First-principles data

At the r2SCAN+rVV10 level, a Ga dangling bond (backed by three N) near the interface of SiO2 on the polar faces of GaN (0.7 Å into the GaN from interface 1, the Ga face, (0001), of GaN against SiO2, total charge 0, reaction: among the atoms of Ga-H + H2O, a step that breaks Ga-H and O-H and forms Ga-O, Ga-H and H-H) (remark: one path at one site in one model; a more direct path may be much lower; not checked against measurements) shows a relative energy of the transition structure (zero: neutral passivated defect alone + gaseous H₂O) of -0.73 eV.